| formula | space group | theory | result |
|---|---|---|---|
| tetragonal Y$_2$FeAl$_8$ | P4/mmm | r²SCAN | Bader partial charge averaged over Y sites 1.29 e; Bader partial charge averaged over Fe sites -3.40 e; Bader partial charge averaged over Al sites 0.10 e |
| triclinic Hf$_{15}$SiO$_{32}$ | P1 | r²SCAN | Bader partial charge averaged over Hf sites 2.73 e; Bader partial charge averaged over Si sites 3.27 e; Bader partial charge averaged over O sites -1.38 e |
| Sr3Cu2Au4 | C2/m | r²SCAN | Bader partial charge averaged over Sr sites 1.44 e; Bader partial charge averaged over Cu sites -0.23 e; Bader partial charge averaged over Au sites -0.96 e |
| KNa2NiO2 | I4/mmm | r²SCAN | Bader partial charge averaged over K sites 0.75 e; Bader partial charge averaged over Na sites 0.85 e; Bader partial charge averaged over Ni sites 0.25 e; Bader partial charge averaged over O sites -1.35 e |
| triclinic KNd(SO$_4$)$_2$ | P-1 | r²SCAN | Bader partial charge averaged over K sites 0.90 e; Bader partial charge averaged over Nd sites 2.39 e; Bader partial charge averaged over S sites 4.09 e; Bader partial charge averaged over O sites -1.43 e |
| La3Cu4In7 | C2/m | r²SCAN | Bader partial charge averaged over La sites 1.43 e; Bader partial charge averaged over Cu sites -0.60 e; Bader partial charge averaged over In sites -0.27 e |
| orthorhombic Ir$_5$PtAl$_6$ | Cmmm | r²SCAN | Bader partial charge averaged over Ir sites -2.31 e; Bader partial charge averaged over Pt sites -2.02 e; Bader partial charge averaged over Al sites 2.26 e |
| orthorhombic SrPd$_5$Au$_7$ | Imm2 | r²SCAN | Bader partial charge averaged over Sr sites 1.50 e; Bader partial charge averaged over Pd sites -0.05 e; Bader partial charge averaged over Au sites -0.18 e |
| orthorhombic Sr$_5$Nb$_5$O$_{16}$ | Pmn2$_1$ | r²SCAN | Bader partial charge averaged over Sr sites 1.64 e; Bader partial charge averaged over Nb sites 2.57 e; Bader partial charge averaged over O sites -1.31 e |
| monoclinic CsVF$_4$ | P2/c | r2SCAN+U | Bader partial charge averaged over Cs sites 0.93 e; Bader partial charge averaged over V sites 2.13 e; Bader partial charge averaged over F sites -0.77 e |
| monoclinic YCu$_2$S$_3$ | C2/m | r²SCAN | Bader partial charge averaged over Y sites 1.99 e; Bader partial charge averaged over Cu sites 0.55 e; Bader partial charge averaged over S sites -1.03 e |
| orthorhombic YPdAl | - | r²SCAN | Bader partial charge averaged over Y sites 1.64 e; Bader partial charge averaged over Pd sites -2.55 e; Bader partial charge averaged over Al sites 0.90 e |
| orthorhombic FeCoP | Pnma | r²SCAN | Bader partial charge averaged over Fe sites 0.60 e; Bader partial charge averaged over Co sites 0.01 e; Bader partial charge averaged over P sites -0.61 e |
| hexagonal BaLaS$_2$ | P6$_3$/mmc | r2SCAN+rVV10 | Bader partial charge averaged over Ba sites 1.28 e; Bader partial charge averaged over La sites 1.72 e; Bader partial charge averaged over S sites -1.50 e |
| orthorhombic InAm$_2$NbO$_7$ | Imma | r²SCAN | Bader partial charge averaged over In sites 1.99 e; Bader partial charge averaged over Am sites 2.10 e; Bader partial charge averaged over Nb sites 2.90 e; Bader partial charge averaged over O sites -1.30 e |
| tetragonal Ru$_2$GeSi | P4/mmm | r²SCAN | Bader partial charge averaged over Ru sites -0.57 e; Bader partial charge averaged over Ge sites 0.38 e; Bader partial charge averaged over Si sites 0.76 e |